Task: estimate the r²SCAN result for Ca2RuRhGe2 (space group P-4m2).
Answer: average Bader volume of Ca 14.9 Å³, average Bader volume of Ru 19.7 Å³, average Bader volume of Rh 19.6 Å³ and average Bader volume of Ge 26.6 Å³

Task: estimate the r²SCAN result for BaNi2In9 (space group P6/mmm).
Answer: average Bader volume of Ba 31.4 Å³, average Bader volume of Ni 15.6 Å³ and average Bader volume of In 25.1 Å³

Q: What does r²SCAN+U+rVV10 give for MoPbBr6 (space group C2/m, no. 12)?
A: The average Bader volume of Pb is 23.9 Å³, the average Bader volume of Mo is 14.9 Å³ and the average Bader volume of Br is 36.1 Å³.

Task: estimate the r²SCAN+rVV10 result for CsLu5Se8 (space group C2/m).
Answer: average Bader volume of Cs 39.0 Å³, average Bader volume of Lu 14.5 Å³ and average Bader volume of Se 35.5 Å³